DFT results

Formula & System & Theory & Remark & Result \\
\hline
amorphous SiO₂ with 4.1 OH groups per square nanometer & reaction O-SiMe(OMe)2* + H2O → O-SiMe(OH)(OMe)* + MeOH (co-reactant's ligand exchange; following O-H* + SiMe(OMe)3 → O-SiMe(OMe)2* + MeOH; the grafted Si is bonded to one O of the surface), 1.45 nm² supercell & transition-state theory on rev-vdW-DF2//r2SCAN+rVV10 & r2SCAN+rVV10 missed its lab check on barriers; one patch of a glass that a learned potential made & log10 of the rate constant of crossing the barrier in s⁻¹ (from the adsorbed state, 300 °C) 2.2; log10 of the rate constant of crossing the barrier in s⁻¹ (from the adsorbed state, 400 °C) 3.5 \\
otherwise clean Si(001)-2×1 with one Ge atom in the nearest top site of the same kind that isn't bonded to the site & reaction BH2* → BH* + H* (decomposition of an adsorbed fragment; the group's H moves to a surface Si atom that is three or more bonds from its site, and its B atom bonds to a surface Si atom that is two bonds from its site) at the two atoms of one dimer (Si-BH2 and Si-H), 2.36 nm² supercell & transition-state theory on RPBE//r2SCAN+rVV10 & r2SCAN+rVV10 missed its lab check on barriers; a bare dimer is flat rather than buckled in some state; a spin crossing wasn't calculated; a structure isn't fully relaxed; the surface rearranged as it relaxed & log10 of the rate constant of crossing the barrier in s⁻¹ (400 °C) 0.1; log10 of the rate constant of crossing the barrier in s⁻¹ (600 °C) 3.2; log10 of the rate constant of crossing the barrier in s⁻¹ (800 °C) 5.1; log10 of the rate constant of crossing the barrier in s⁻¹ (1000 °C) 6.5 \\
Si(111) with one H on each top Si atom & etch step (*Si)2SiF2 + HF(g) + HF(g) → (*Si)SiF3 + *SiH + HF(g) (HF breaking the Si-Si back bond, with a second HF as the proton's relay; once the site has reacted with 1 HF), 1.15 nm² supercell & transition-state theory on r2SCAN+rVV10 & this method missed its lab check on barriers & log10 of the rate constant of crossing the barrier in s⁻¹ (from the adsorbed state, 25 °C) -8.6; log10 of the rate constant of crossing the barrier in s⁻¹ (from the adsorbed state, 250 °C) 0.3; log10 of the rate constant of crossing the barrier in s⁻¹ (from the adsorbed state, 600 °C) 5.1 \\
Ge(100)-(2×1), with one H on each dimer atom & etch step (*Ge)2(*GeH)GeH + HF(g) + HF(g) → (*Ge)2(*GeH)GeF + HF(g) + H2(g) (HF replacing H, with a second HF as the proton's relay), 1.28 nm² cell & transition-state theory on r2SCAN+rVV10 & this method missed its lab check on barriers & log10 of the rate constant of crossing the barrier in s⁻¹ (from the adsorbed state, 25 °C) -4.6; log10 of the rate constant of crossing the barrier in s⁻¹ (from the adsorbed state, 250 °C) 2.7; log10 of the rate constant of crossing the barrier in s⁻¹ (from the adsorbed state, 600 °C) 6.6 \\
β-Si₃N₄(0001) functionalized with 6.0 NH₂ and 6.0 NH per square nanometer & reaction N-H* + SiH2I2 → N-SiHI2* + H2 (first ligand exchange), cell area 1.50 nm² & transition-state theory on HSE06-D3(BJ)//r2SCAN+rVV10 & r2SCAN+rVV10 missed its lab check on barriers & log10 of the rate constant of crossing the barrier in s⁻¹ (from the adsorbed state, 300 °C) 1.2; log10 of the rate constant of crossing the barrier in s⁻¹ (from the adsorbed state, 400 °C) 3.0 \\
H-terminated Si(001)-(2×1) apart from the reaction site, with one subsurface C atom directly below the reaction site & reaction Si2H6(g) → SiH3* + SiH3* (dissociative adsorption) at the two atoms of one dimer (bare Si and bare Si), 2.36 nm² supercell & transition-state theory on HSE06-D3(BJ)//r2SCAN+rVV10 & r2SCAN+rVV10 missed its lab check on barriers; a lower path may exist & log10 of the rate constant of crossing the barrier in s⁻¹ (from the adsorbed state, 800 °C) 10.1; log10 of the rate constant of crossing the barrier in s⁻¹ (from the adsorbed state, 1000 °C) 10.5 \\
hydrogen-covered Ge₀.₈₇₅Sn₀.₁₂₅ (001) surface with 2×1 periodicity, apart from the reaction site, with in-plane lattice constrained to germanium (ε = −1.9%) & reaction Cl* + H* → HCl(g) (recombinative desorption) at neighbouring atoms of two dimers in one row (Ge-Cl and Ge-H), 2.56 nm² supercell & transition-state theory on r2SCAN+rVV10 & this method missed its lab check on barriers; one random arrangement of the alloy; the products lie above the transition state; the saddle may be that of another motion & log10 of the rate constant of crossing the barrier in s⁻¹ (300 °C) -4.4; log10 of the rate constant of crossing the barrier in s⁻¹ (400 °C) -1.8; log10 of the rate constant of crossing the barrier in s⁻¹ (500 °C) 0.2 \\
H-terminated Si(001)-(2×1) apart from the reaction site, with one subsurface Sb atom directly below the reaction site & reaction SiHCl3(g) → SiHCl2* + Cl* (dissociative adsorption) at the two atoms of one dimer (bare Si and bare Si), 2.36 nm² supercell & transition-state theory on HSE06-D3(BJ)//r2SCAN+rVV10 & r2SCAN+rVV10 missed its lab check on barriers; a lower path may exist & log10 of the rate constant of crossing the barrier in s⁻¹ (from the adsorbed state, 800 °C) 10.7; log10 of the rate constant of crossing the barrier in s⁻¹ (from the adsorbed state, 1000 °C) 10.9 \\
amorphous HfO₂ with 6.7 OH groups per square nanometer & reaction O-H* + O-Hf(NEtMe)3* → (O)2Hf(NEtMe)2* + HNEtMe (later ligand exchange; following O-H* + Hf(NEtMe)4 → O-Hf(NEtMe)3* + HNEtMe; the grafted Hf is bonded to two O and one OH of the surface), 1.19 nm² supercell & transition-state theory on r2SCAN+rVV10 & this method missed its lab check on barriers; one patch of a glass that a learned potential made; the products lie above the transition state & log10 of the rate constant of crossing the barrier in s⁻¹ (from the start of the path, 100 °C) 9.6; log10 of the rate constant of crossing the barrier in s⁻¹ (from the start of the path, 200 °C) 10.2; log10 of the rate constant of crossing the barrier in s⁻¹ (from the start of the path, 300 °C) 10.5; log10 of the rate constant of crossing the barrier in s⁻¹ (from the start of the path, 400 °C) 10.7 \\
monoclinic ZrO₂(1̄11) with a bridging hydroxyl coverage of 4.5 OH/nm² & reaction O-H* + TiCl4 → O-TiCl3* + HCl (first ligand exchange), 1.33 nm² supercell & transition-state theory on HSE06-D3(BJ)//r2SCAN+rVV10 & r2SCAN+rVV10 missed its lab check on barriers & log10 of the rate constant of crossing the barrier in s⁻¹ (from the adsorbed state, 100 °C) 2.1; log10 of the rate constant of crossing the barrier in s⁻¹ (from the adsorbed state, 200 °C) 4.3; log10 of the rate constant of crossing the barrier in s⁻¹ (from the adsorbed state, 300 °C) 5.7; log10 of the rate constant of crossing the barrier in s⁻¹ (from the adsorbed state, 400 °C) 6.7 \\
2×1-reconstructed clean Si(001) surface at −3.0% biaxial in-plane strain & reaction Sn (second layer) + Si (top layer) → Sn (top layer) + Si (second layer) (direct exchange between the top two layers; the two bonded atoms swap places directly, with no adatom or vacancy to help), 2.22 nm² supercell & transition-state theory on RPBE//r2SCAN+rVV10 & not checked against measurements & log10 of the rate constant of crossing the barrier in s⁻¹ (400 °C) 6.4; log10 of the rate constant of crossing the barrier in s⁻¹ (600 °C) 8.0; log10 of the rate constant of crossing the barrier in s⁻¹ (800 °C) 8.9; log10 of the rate constant of crossing the barrier in s⁻¹ (1000 °C) 9.6 \\
otherwise H-covered GaN(0001) & reaction OH* + H* → O* + H2(g) (elimination from an adsorbed fragment; the group's H leaves with the other site's H) at two neighbouring top atoms (Ga-OH and Ga-H), H on three top atoms in four, 1.05 nm² cell & transition-state theory on HSE06-D3(BJ)//r2SCAN+rVV10 & not checked against measurements; the surface rearranged as it relaxed & log10 of the rate constant of crossing the barrier in s⁻¹ (700 °C) 4.4; log10 of the rate constant of crossing the barrier in s⁻¹ (900 °C) 5.7; log10 of the rate constant of crossing the barrier in s⁻¹ (1100 °C) 6.6 \\